DFT results

Crystal	Symmetry	Theory	Bulk elastic modulus [GPa]	experimental value
iron(II) niobate (FeNb2O6)	C2/m	MACE-MPA-0 (machine-learned potential)	97	-
Ba2SrCaO4	P4/mmm	HSE	86	-
Mg3ZnAl	C2/m	PET-OMat-S (machine-learned potential)	44	-
SbAs3N4O4	P1	MACE-MPA-0 (machine-learned potential)	23	-
BaRh2Zn	R-3m	PET-OMat-S (machine-learned potential)	64	-
CaZnSi2N4	I-4	N12	166	-
Cs3IrH6	Fm-3m	SevenNet-l3i5+D3(BJ) (machine-learned potential)	31	-
indium monoselenide (InSe)	Cm	MACE-MPA-0+D3(BJ) (machine-learned potential)	27	InSe (γ, R3m): bulk modulus 24 GPa (single crystal, single-crystal XRD)